Calculated properties

ZrGe2 (space group Fddd, No. 70) (on the lattice of TaGe2) was studied in HSE06 (remark: without LO-TO splitting), where its top optical phonon equals 336 cm⁻¹.
Within r2SCAN+D3(BJ), ordered GeS0.5Se1.5 (space group Cm, No. 8) (-2.4% biaxial strain in the (001) plane) is found to have an energy relative to the unstrained cell of 7.040 meV/atom and a mean in-plane stress, positive in tension of -1.714 GPa.
CsRbSe2 (space group Pmc21) was studied in r2SCAN (remark: without LO-TO splitting), where its top optical phonon equals 253 cm⁻¹.
Ga7As6P (space group I-4m2, No. 119) was studied in PBEsol (remark: doubtful), where its mean lattice thermal conductivity at 300 K equals 27.00 W/(m K), its lattice thermal conductivity across the c axis at 300 K equals 30.83 W/(m K) and its mean lattice thermal conductivity at 300 K with a single isotope of each element equals 27.44 W/(m K).